When tetragonal CrAg7 (I4/mmm) is calculated with r2SCAN (remark: not the ground state; doubtful: it includes the strain energy of another functional's geometry), the heat of formation is 0.10 eV per atom.

When tetragonal LiGaS2 (I-42d) is calculated with PET-MAD-S 1.6+D3(BJ) (machine-learned potential), the heat of formation is -1.28 eV per atom.

When tetragonal Sc7BiO4Te8 (I4mm) is calculated with r2SCAN, the heat of formation is -1.85 eV per atom.

We ran PET-MAD-S 1.6+D3(BJ) (machine-learned potential) on triclinic C14H4F6N4 (P-1) and found that its heat of formation is -0.49 eV per atom.

We ran PET-MAD-S 1.6 (machine-learned potential) on Ti2ZrSe4Te2 (P-3m1) (remark: doubtful: it includes the strain energy of another functional's geometry) and found that its heat of formation is -1.24 eV per atom.

We ran SevenNet-0+D3(BJ) (machine-learned potential) on rhombohedral InB6Sb7 (R3) and found that its heat of formation is 0.35 eV per atom.

When tetragonal CeCo2Ga2 (I4/mmm) is calculated with PBEsol, the heat of formation is -0.38 eV per atom.

When RbMg4PAs2 (P4/mmm) is calculated with AM05, the heat of formation is -0.63 eV per atom.

We ran PBEsol on tetragonal Cu2ZnHfS4 (I-4) and found that its heat of formation is -0.80 eV per atom.

We ran MS2 on Li3BiTe4 (I4/mmm) (remark: doubtful: it includes the strain energy of another functional's geometry) and found that its heat of formation is -0.48 eV per atom.

When orthorhombic Pb3S2Te (Immm) is calculated with LDA, the heat of formation is -0.49 eV per atom.

We ran optPBE-vdW on In6AlPSb6 (Imm2) (remark: doubtful: it includes the strain energy of another functional's geometry) and found that its heat of formation is -0.11 eV per atom.